First-principles data

Formula & Space group & Case & Functional & Result & measured \\
\hline
BiScO3 & R3c & -0.5% biaxial strain in the (0001) plane & mBJ & mean electron effective mass 0.72 electron masses & - \\
Al2SeS & - & two-dimensional structure & GGA-PBEsol & formation energy -0.75 eV per atom & - \\
Nb2CoCuSn2 & P3m1 & +4.5% uniaxial strain along [1-100] & GGA-PBEsol & density of states within about 0.2 eV of the Fermi level 0.824 states/eV per atom; energy relative to the unstrained cell 10.06 meV/atom; uniaxial stress, positive in tension 2.799 GPa & - \\
Pb2ZrTiO6 & Fm-3m, No. 225 & - & PW91 & calculated smallest direct gap 2.526 eV & - \\
In4Al2As5Sb & P1 & - & r²SCAN & calculated smallest direct gap 0.165 eV & - \\
Sc2Ga2AlN5 & R3m, No. 160 & - & DFT-LDA & hole mass (harmonic mean over directions) 0.671 m_e & - \\
InGaO3 & Cm, No. 8 & ε_[001] = -0.8%, uniaxial & HSE06@PBE & calculated smallest direct gap 2.937 eV & unstrained InGaO3 (β-Ga2O3 type, C2/m): band gap = 3.3 eV (approximate) \\
Li4SnS3O & Cmc2_1, No. 36 & - & RPBE & mean electron effective mass 0.55 electron masses & - \\